DFT results

At the r2SCAN level, B11 AuTi shows a D_calc of 12.08 g/cc, an energy relative to competing phases of 6 meV per atom, a cohesive energy of 4.52 eV/atom and an electronic density of states at the Fermi level N(E_F) of 0.51 per eV per atom.

According to phonons alone in PBEsol, at 300 K, N2Na2Ta (P-3m1) has an electron MFP at room temperature of 21.5 nm.